DFT (PBEsol) run on YInS2 (space group P63/mmc) finished: stiffness matrix element C13 = 29.76 GPa, stiffness matrix element C33 = 97.33 GPa, stiffness matrix element C44 = 24.77 GPa, VRH Poisson's ratio = 0.266, polycrystalline P-wave velocity = 4.276 km s⁻¹, polycrystalline shear wave velocity = 2.415 km s⁻¹
DFT (PBEsol) run on magnesium hafnium oxide (MgHfO3) (space group Cmcm) finished: orientationally averaged effective hole mass (harmonic average) = 0.838 m₀